DFT results

r2SCAN shifted to the HSE06 gap run on Rb2IrCl2F4 in C2/m finished: refractive index n along [010] at λ = 589 nm = 1.65, RI at 589 nm (42° from the c axis) = 1.71, refractive index at 589 nm in a direction 39° from the a axis = 1.81
r2SCAN shifted to the HSE06 gap run on langasite-type Ba3Zn3(TeO6)(PO4)2 finished: ordinary index n_o at 589 nm (E ⊥ c) = 1.76, n (E ∥ c, λ = 589 nm) = 1.77
r2SCAN shifted to the HSE06 gap run on SrAg2GeSe2S2 in C2 finished: refractive index at 589 nm nearly normal to the bc plane = 2.57, RI at 589 nm (9° from the c axis) = 2.82, refractive index n along [010] at λ = 589 nm = 2.86
r2SCAN shifted to the HSE06 gap + SOC run on Rb3K2NpS6 in C2/m finished: refractive index n along [010] at λ = 589 nm = 2.27, refractive index at 589 nm in a direction 34° from the a axis = 2.29, RI at 589 nm (53° from the c axis) = 2.30
r2SCAN+U shifted to the HSE06 gap run on Co3(SeO3)3·H2O in P-1 finished: RI at 589 nm (33° from the c axis) = 1.84, refractive index at 589 nm in a direction 57° from the b axis = 1.88, refractive index at 589 nm in a direction 23° from the a axis = 1.91
r2SCAN shifted to the HSE06 gap run on MgRuF6 in R-3 finished: ordinary index n_o at 589 nm (E ⊥ c) = 1.64, n (E ∥ c, λ = 589 nm) = 1.66
r2SCAN shifted to the HSE06 gap run on ordered Cs1.5Na0.5CO3 in P-3m1 finished: ordinary index n_o at 589 nm (E ⊥ c) = 1.66, n (E ∥ c, λ = 589 nm) = 1.55
r2SCAN+rVV10 shifted to the HSE06 gap run on C7H8KNO3 in P2_1/c finished: RI at 589 nm (25° from the c axis) = 1.68, refractive index n along [010] at λ = 589 nm = 1.74, refractive index at 589 nm in a direction 18° from the a axis = 1.88
r2SCAN shifted to the HSE06 gap run on PdSiF6 in R-3 finished: ordinary index n_o at 589 nm (E ⊥ c) = 1.53, n (E ∥ c, λ = 589 nm) = 1.54
r2SCAN shifted to the HSE06 gap run on Ag2GaBO4 in I-4 finished: ordinary index n_o at 589 nm (E ⊥ c) = 2.10, n (E ∥ c, λ = 589 nm) = 2.07
r2SCAN shifted to the HSE06 gap run on Rb3SiF7 in P4/mbm finished: ordinary index n_o at 589 nm (E ⊥ c) = 1.42, n (E ∥ c, λ = 589 nm) = 1.43
r2SCAN+rVV10 shifted to the HSE06 gap run on C17H17N3O4 in P1 finished: refractive index at 589 nm in a direction 8° from the b axis = 1.55, refractive index at 589 nm in a direction 38° from the a axis = 1.94, refractive index at 589 nm in a direction 55° from the a axis = 2.08
r2SCAN shifted to the HSE06 gap run on Na2CuAs in Cmcm finished: refractive index n_a at 589 nm = 2.86, refractive index n along [010] at λ = 589 nm = 3.85, n (E ∥ c, λ = 589 nm) = 2.21
r2SCAN shifted to the HSE06 gap run on CsEuO2 in P63/mmc finished: ordinary index n_o at 589 nm (E ⊥ c) = 1.98, n (E ∥ c, λ = 589 nm) = 1.87
r2SCAN+rVV10 shifted to the HSE06 gap run on CsTlSiSe2S in C2/m finished: refractive index n along [010] at λ = 589 nm = 2.33, refractive index at 589 nm in a direction 20° from the a axis = 2.41, RI at 589 nm (58° from the c axis) = 2.53
r2SCAN shifted to the HSE06 gap run on Sn2Si2O7 in P-1 finished: principal refractive index at 589 nm (axis nearly normal to the ab plane) = 1.92, refractive index at 589 nm in a direction 41° from the b axis = 1.92, refractive index at 589 nm in a direction 48° from the a axis = 1.95